Simulation summary

With HSE06 on r2SCAN geometries, we obtain for ZnTe (F-43m) with 6.25% of the Te atoms replaced by Cl (1.1×10²¹ cm⁻³) (regular array of uncharged dopant atoms, r2SCAN+rVV10-optimized cell of the undoped host, spin-orbit effects omitted) (remark: not checked against measurements) a n/N$_D$ of 1 and a calculated intrinsic band gap of the host material of 2.283 eV.
With HSE06 ΔSCF on r2SCAN+rVV10 geometries, we obtain for a C atom (bonded to 3 C and Ru; one of 3 alike) of intact adsorbed (2,4-dimethylpentadienyl)(ethylcyclopentadienyl)ruthenium on dried amorphous SiO$_2$ surface with strained, exposed Si and a free OH density of 1.4 nm⁻² (at a coverage of 0.69/nm²) (remark: not checked against measurements; one small patch, and a learned potential made the glass; the surface is metastable, as it has a lower form) a core-level C 1s binding-energy shift (relative to C bonded to 3 C and Ru in gaseous Ru(EtCp)(dmpd), a mean over 3 such atoms) of 1.81 eV.
With r²SCAN, we obtain for an O atom (bonded to 2 In and 1 Ga; 2.79 Å from the defect) at an O vacancy holding one H (charge +1; as H on metal; the missing O was bonded to 1 In and 2 Ga; nearest metals Ga at 1.7 Å, Ga at 2.1 Å, In at 2.5 Å, Ga at 3.0 Å and Zn at 3.6 Å) in a-InGaZnO (In:Ga:Zn = 3:2:1) (remark: such values missed their lab check; a learned potential made the glass) a ¹⁷O quadrupolar coupling constant C_Q of 5.62 MHz and an EFG asymmetry parameter η of 0.34.
Calculations on an O atom (bonded to 2 Ga and 1 Zn; 3.29 Å from the defect) at an O vacancy with one H 2.4 Å away (charge -1; as H on metal; the missing O was bonded to 1 Ga and 2 Zn; the metals nearest to the vacant site are Ga at 1.4 Å, Zn at 1.6 Å, Zn at 1.7 Å, Ga at 3.3 Å and Ga at 3.4 Å) in a-GaZnO (Ga:Zn = 1:1) with r²SCAN (remark: not checked against measurements; a learned potential made the glass; metals trap two of the electrons; without the cell's charged background, about 0.2 eV higher per unit of positive charge; with the core hole its sign may differ) yield an initial-state O 1s core-level binding energy shift relative to the O average in the defect-free film of 0.15 eV and an initial-state O 1s core-level shift (CLS) from the same atom's binding energy in the pristine structure of 0.04 eV.
Calculations on the elementary step H$_2$* + F* ⟶ HF* + H* on F-precovered Ir(211) at 14.6 F per nm² (1.09 nm² of surface per periodic cell) with harmonic transition-state theory on r2SCAN+rVV10//rev-vdW-DF2 (remark: the same calculation in rev-vdW-DF2 missed its lab check on clean surfaces' barriers; an adsorbed state may be short-lived; the layer rearranges into a lower form than its reference; the layer has a lower arrangement that the search missed; the layer rearranges into a higher form than its reference, and a lower one may exist) yield a log10(k$_{rev}$/s⁻¹) at 300 °C, per site at unit coverages of 1.0.
Calculations on the homogeneous gas-phase protolytic reaction between Ta(CH$_3$)$_3$Cl$_2$ and HBr producing Ta(CH$_3$)$_3$BrCl and HCl with ωB97X-D3(BJ) yield a Δ$_r$S(298 K, 1 bar) of 5.1 J/(mol K) and a change in zero-point energy on reaction of 0.7 kJ/mol.
Calculations on Pt substituted at the Zr position in non-crystalline ZrB$_2$ (site-averaged) with PBEsol on r2SCAN geometries (remark: not checked against measurements; a learned potential made the glass) yield a substitution energy with bulk Pt and bulk Zr as reference states of 1.68 eV.
With r²SCAN, we obtain for an In atom (bonded to 5 O; 2.72 Å from the defect) at an O vacancy holding two H (charge +2; as one H on metal and a hydroxyl; the missing O was bonded to 1 Ga and 3 Zn; nearest metals Zn at 1.9 Å, Zn at 2.0 Å, Zn at 2.3 Å, Ga at 3.1 Å and Zn at 3.4 Å) in a-InGaZnO (In:Ga:Zn = 2:1:3) (remark: not checked against measurements; a learned potential made the glass; without the cell's charged background, about 0.2 eV higher per unit of positive charge; with the core hole its sign may differ) an initial-state In 1s core-level binding energy shift relative to the In average in the defect-free film of 0.36 eV and an initial-state In 1s core-level shift (CLS) from the same atom's binding energy in the pristine structure of 0.11 eV.
Calculations on the reaction Rh(Me-amd)(CO)2* → Rh(CO)2* + Me-amd* on Rh(111) precovered with 7.6 CO per nm² (1.57 nm² cell, Me-amd: N,N'-dimethylacetamidinate) with harmonic transition-state theory on r2SCAN+rVV10//rev-vdW-DF2 (remark: the same calculation in rev-vdW-DF2 missed its lab check on clean surfaces' barriers; any barrier to entering the layer is left out; the slab's lower magnetic state isn't used; may be too fast, as any rise to the separated fragments isn't counted) yield a common logarithm of the reaction probability per surface collision from the gas phase at 300 °C, layer blocking not included of 0.0.
With PBE0-D3(BJ) on r2SCAN+rVV10 geometries, we obtain for the reaction La-O + NH3 → La-NH2 + H-O of one molecule with one La-O bond in amorphous La2Hf2O7 (lowest found in a search over such bonds) (remark: the same calculation in r2SCAN+rVV10 missed its lab check on reaction energies; a learned potential made the glass; the search is unsure in glasses with a metal; the energy may include a settling of the glass) a ΔE$_r$ with respect to the isolated gas molecule and the empty glass host (exothermic if < 0) of -0.28 eV.
Calculations on the aqueous cleavage of the Si-N bond of Si(OSiH3)(NH2)2-NHSiH3 (a cluster model of silicon oxynitride) by F⁻ with NH4⁺ (3 further explicit waters, etchant at 1 mol/L, its parts already together, associative path) with LC-ωPBE-D3(BJ)/SMD//B3LYP-D4 (remark: this method missed its lab check) yield a product-complex free energy at 25 °C, referenced to the free reactants of -34.9 kJ/mol.
Calculations on Co on C's site in C (Fd-3m) (charge -1, spin 1, about C3v symmetry, nucleus: Co with 4 C at 1.76 Å, part of the defect and with the most spin) with HSE06 (remark: transition-metal guests' couplings missed their lab check; the orbital term is left out, and may be large) yield a one-third of the trace of the ⁵⁹Co hyperfine tensor of -46.0 MHz and a b(⁵⁹Co) (defined by A$_∥$ = a + 2b) of -113 MHz.
With HISS, we obtain for a dangling bond on an As atom bonded to three Ga, near the HfO$_2$–GaAs(110) interface (1.2 Å into the GaAs from interface 2, the lower (110) face of GaAs against HfO2, total charge 0, reaction: As• + NH3 → As-NH2 + H) (remark: one path at one site in one model; the released atom ends up bonded, not free; not checked against measurements) an initial-state energy on the reaction path, measured from the bare neutral dangling bond and isolated NH$_3$ of -0.30 eV, a saddle-point energy relative to the neutral dangling bond and NH$_3$ at infinite separation of 2.19 eV and a ΔE$_{FS}$ vs. DB⁰ + NH$_3$(g) of 1.86 eV.
With ωB97M-V//r2SCAN+rVV10, we obtain for the etch reaction MgCl2(s) + 2 CH3COOH(g) → Mg(CH3COO)2(g) + 2 HCl(g) of MgCl$_2$ (bulk) (R-3m) (remark: only r2SCAN+rVV10 has a lab check's verdict) an overall reaction energy per removed atom of 2.23 eV.
With r2SCAN+rVV10 on rev-vdW-DF2 geometries, we obtain for an ordered monolayer of the alcohol C4H10O (R-OH → RO* + ½ H2, R = butyl) on bare Ni(111) surface (surface density 3.85 molecules per nm², 1 in each cell) (remark: not checked against measurements) a ΔE$_{rxn}$ per molecule (vs uncoated surface + gas, negative if favourable) of -1.18 eV and a substrate work function before coating of 5.01 eV.
With HSE06-D3(BJ)//r2SCAN+rVV10 with a CCSD(T) cluster correction, we obtain for the etch step (*N)SiF3 + H2O(g) → *NH + SiF3(OH)(g) (H2O breaking the last Si-N back bond; once the site has reacted with 2 HF) on β-Si$_3$N$_4$(0001) with a mixed termination of 6.0 NH and 6.0 F per nm² (computational cell spanning 1.50 nm² in the surface plane) (remark: r2SCAN+rVV10 missed its lab check on barriers) an E$_a$ (from the adsorbed state) of 1.67 eV, a TS energy relative to isolated reactants of 1.25 eV and a reverse activation energy relative to the adsorbed products of 1.95 eV.